monoclinic HfO2 (space group #14), complex of H in an interstitial position and Y incorporated on the Hf sublattice, charge +1, spin 1/2, about C1 symmetry, nucleus: O with 2 Hf at 2.14 to 2.17 Å and 1 Y at 2.39 Å, with the most spin | HSE | isotropic ¹⁷O hyperfine coupling a -43.5 MHz | axial ¹⁷O hyperfine coupling b (A∥ = a + 2b) -119 MHz | quadrupole coupling eQVzz/h of ¹⁷O -14.4 MHz | field-gradient asymmetry η 0.29 | net spin on the atom (in its Voronoi cell) 0.803 electrons | net s spin on the atom (in its PAW sphere) 0.011 electrons
transition state of the gas-phase ligand metathesis of WH2Br3 with AlH3 yielding WH3Br2 and AlH2Br, on the doublet potential energy surface | ωB97X-D3(BJ) | magnitude of the imaginary frequency 170 cm-1 | W-Al distance (additional bond between the two reactants) 2.76 Å | W-Al Mayer bond order (additional bond between the two reactants) 0.43 | H-Al distance (additional bond between the two reactants) 1.92 Å | H-Al Mayer bond order (additional bond between the two reactants) 0.23 | total Hirshfeld charge on the first reactant's atoms 0.00 e
amorphous indium-gallium oxide (2:1 In:Ga), In atom (bonded to 6 O; 3.34 Å from the defect) at an O vacancy (charge 0; the missing O was bonded to 3 In; nearest metals In at 1.6 Å, In at 1.9 Å, In at 2.3 Å, In at 3.3 Å and In at 3.5 Å) | HSE06 on r²SCAN geometries (remark: such values missed their lab check, which had only other elements; a learned potential made the glass) | quadrupole coupling C_Q of ¹¹⁵In 232 MHz
gas-phase dissociative electron attachment e⁻ + BMe3(NHMe2) → BMe2(NHMe2)⁻ (as loosely held pieces) + CH3 | B2GP-PLYP-D3(BJ)//ωB97X-D3(BJ) (remark: not checked against measurements) | thermochemical threshold energy at 0 K 4.70 eV
amorphous gallium-zinc oxide (2:1 Ga:Zn), Ga atom (bonded to 5 O; to 4 O without the defect; 2.91 Å from the defect) at an O vacancy (charge +2; the missing O was bonded to 2 Ga and 1 Zn; nearest metals Zn at 2.2 Å, Ga at 2.9 Å, Ga at 3.4 Å, Ga at 3.4 Å and Zn at 3.4 Å) | HSE06 on r²SCAN geometries (remark: such values missed their lab check; a learned potential made the glass; includes a lasting rearrangement of the glass) | quadrupole coupling C_Q of ⁷¹Ga 24.7 MHz
germanium (111) surface, fully hydrogen-terminated with one H per top Ge atom, after adsorbing 3.2 H per nm², removal of one surface atom as GeH4(g), 1.25 nm² slab cell | RPBE//r²SCAN+rVV10 (remark: not checked against measurements; a rebuilt layer, which a real surface needn't reach; an upper bound) | removal energy (at the easiest site found, with any ligands taken from the surface) 0.65 eV
cubic Rh (space group #225), (111) cleavage through a layer of substitutional S on Rh sites, S areal density 4.0 nm⁻², i.e. 1 per 4 in-plane primitive cells, uncharged cell, interlayer spacing 2.19 Å at the cut | r²SCAN (remark: not checked against measurements; r2SCAN probably overstates the clean faces' magnetism) | relaxed work of separation (both faces together) 3.46 J/m²
Cl substituting for Cu at the coincidence interface of Al-terminated θ-CuAl2(001) with TiN(001), 1 solute per 0.72 nm², 1:4 surface unit cell match, twist angle 0°, TiN strain 0.3% and 0.3% | r²SCAN (remark: not checked against measurements; an idealized interface, with no sites tried inside the TiN; the solute relaxes over 1 Å off that site) | segregation energy from its most stable form, off the lattice sites beside an empty Cu site, in bulk CuAl2 (negative if bound) (most stable site) -1.04 eV
isolated Ru adatom on Co(0001) with 25% Ti in the top layer | transition-state theory on r²SCAN+rVV10 with RPBE's prefactor (remark: not checked against measurements; the added element's arrangement is assumed; the prefactor is assumed, and may be tenfold off) | rate per path of exchange with a surface atom (25 °C) 1.1e-06 s⁻¹ | rate per path of exchange with a surface atom (100 °C) 0.0054 s⁻¹ | rate per path of exchange with a surface atom (250 °C) 88 s⁻¹ | rate per path of exchange with a surface atom (400 °C) 19000 s⁻¹
ZrSiO4 (space group I41/amd), interstitial Co | HSE (remark: a lower state may be missing; less sure for a partly filled d or f shell; the host's gap may be too narrow; this method missed its lab check) | transition level above valence band (+3/+2) 1.11 eV | transition level below conduction band (+3/+2) 5.35 eV | transition level above valence band (+2/+1) 3.13 eV | transition level below conduction band (+2/+1) 3.33 eV | transition level above valence band (+1/0) 5.62 eV | transition level below conduction band (+1/0) 0.84 eV
cubic GaN (space group #216), tensile loading in the [100] direction, uniaxial stress state | r²SCAN (remark: past the first instability in r2SCAN) | shortest Ga-N distance (among the unstrained crystal's neighbours, at the highest stress) 2.2 Å | longest Ga-N distance (among the unstrained crystal's neighbours, at the highest stress) 2.20 Å
a shorted capacitor of wurtzite Al0.67Sc0.33N (0001) between Ti-ended TiN(111) electrodes, 8 cation planes thick, ordered alloy with zigzag chains of the rarer cation, rock-salt TiN strained to fit the film, abrupt single-domain model, polarized from bottom to top, with one added N atom in the layer of cation plane 5 from the bottom, one per 55 Å², neutral cell | PBEsol on r²SCAN+rVV10 geometries (remark: not checked against measurements; the electrode is strained by up to 5.6%) | formation energy of the added N (relative to N2 at 0 K, uncorrected) 2.32 eV
β-Si3N4(0001) with 6.0 NH2 and 6.0 NH per nm², Sn atom (in a molecule with no bond to the surface; bonded to 4 N) of intact adsorbed Sn(NMe2)4, coverage 0.67 per nm² | HSE06 ΔSCF on r²SCAN+rVV10 geometries (remark: its lab check passed, but had no case like this; its calibration, in a metal, may not carry over) | core-level Sn 3d5/2 binding energy (from the vacuum level of the adsorbate-free surface, calibrated to one measured line) 491.19 eV
tetragonal Ru2Al3 (space group #139), freestanding [110]-oriented nanowire, 0.77 nm in diameter,, 15 atoms/cell, cell formula Al9Ru6 | r²SCAN | density of states at the Fermi level 0.282 states/(eV atom)
amorphous InGaZnO_x (In/Ga/Zn molar ratio 1/1/2), In atom (neighbours O at 2.04, 2.06, 2.06 and 2.11 Å; nearest metal Zn at 2.91 Å; 5.27 Å from the defect) at an O vacancy with one H 4.3 Å away (charge 0; as H on metal; the missing O was bonded to 2 In and 2 Zn; the metals nearest to the vacant site are Zn at 1.9 Å, In at 2.1 Å, Zn at 2.2 Å, Zn at 2.6 Å and Zn at 3.2 Å) | LAK on r²SCAN geometries (remark: a learned potential made the glass; it may ionize in a larger cell; this form is never the stable one in HSE06) | net s spin on the atom (in its PAW sphere) 0.002 electrons | net p spin on the atom (in its PAW sphere) 0.000 electrons | net d spin on the atom (in its PAW sphere) 0.000 electrons
surface reaction WOCl4_ad → WOCl3_ad + Cl_ad on Si-terminated WSi2(112) (tetragonal phase) in the presence of 12.1 coadsorbed O per nm², slab cell with a surface area of 1.24 nm² | harmonic transition-state theory on RPBE//rev-vdW-DF2 (remark: the surface itself rearranges; the layer rearranges into a higher form than its reference, and a lower one may exist; an adsorbed state may be short-lived; the barrier may be far too high, as the path may not begin at the reactant's lowest pose; may include a further rebuilding of the surface; a lower path, on which other bonds change too, may exist) | log10 of the backward rate constant in s⁻¹ (300 °C, per site at unit coverages) 4.8